First-principles data

1. trigonal BaCa2Sb2 (P-3m1), (10-10) surface plane, outermost layer half a plane of Ba, subsurface CaSb: r2SCAN+rVV10 tensile surface stress averaged over directions -0.2 N/m
2. tetragonal NbPd6Au (P4/mmm), (101) surface plane, outermost layer half a plane of PdAu, subsurface 2 Pd: r²SCAN tensile surface stress averaged over directions 1.9 N/m
3. hexagonal La2RhAl3 (P6_3/mmc), (0001) surface plane, outermost layer half a plane of Rh, subsurface La: r²SCAN tensile surface stress averaged over directions 2.7 N/m
4. ScRhAu2 (P4/mmm), (111) surface, ending in ScRhAu2 over ScRhAu2: r²SCAN tensile surface stress averaged over directions 2.6 N/m
5. orthorhombic TaSi (Immm), (011) surface plane, outermost layer Si, subsurface Ta: r²SCAN tensile surface stress averaged over directions 2.4 N/m
6. Sr2BiInSe5 (Cmc21), (100) surface, ending in Sr2BiInSe5 over Sr2BiInSe5: r2SCAN+rVV10 tensile surface stress averaged over directions 0.1 N/m
7. LaPt2Ge2 (P21/c), (001) surface, ending in Ge over LaPtGe: r²SCAN tensile surface stress averaged over directions 2.3 N/m
8. tetragonal TaNb2Mn3 (P4/mmm), (103) surface plane, outermost layer TaNb2Mn3, subsurface TaNb2Mn3: r²SCAN tensile surface stress averaged over directions 3.9 N/m
9. rhombohedral HgInAsSe (R3m), (11-20) surface plane, outermost layer HgInAsSe, subsurface HgInAsSe: r2SCAN+rVV10 tensile surface stress averaged over directions 0.5 N/m
10. AuCu3-type ThIn3, (110) surface plane, outermost layer half a plane of In, subsurface ThIn: r²SCAN tensile surface stress averaged over directions 0.9 N/m
11. hexagonal Y3CuGeS7 (P6_3), (10-10) surface plane, outermost layer S, subsurface S and Y: r²SCAN tensile surface stress averaged over directions 1.0 N/m
12. trigonal Zr10Si7 (P-31m), (10-11) surface plane, outermost layer Zr, subsurface Si: r²SCAN tensile surface stress averaged over directions 2.4 N/m
13. Sc10Ge6C (P-31m), (10-11) surface, ending in Sc over Ge: r²SCAN tensile surface stress averaged over directions 0.8 N/m
14. rhombohedral Fe3Ni (R-3m), (10-11) surface plane, outermost layer half a plane of FeNi, subsurface 2 Fe: r²SCAN tensile surface stress averaged over directions 1.9 N/m
15. hexagonal Zr5ZnSb3 (P6_3/mcm), (10-10) surface plane, outermost layer Sb, subsurface Zr: r²SCAN tensile surface stress averaged over directions 2.5 N/m
16. orthorhombic LaMg4Rh (Pmma), (100) surface plane, outermost layer half a plane of Mg, subsurface Mg and LaMgRh: r²SCAN tensile surface stress averaged over directions 0.5 N/m